First-principles data

compound, symmetry, theory, wire grid polarizer contrast ratio at 248 nm [dB], optical transmission through the wire-grid polarizer (WGP) at 248 nm [%]
BiCuO2, P21/m, "Meep, on r2SCAN with the gap of HSE06", 28.7, 47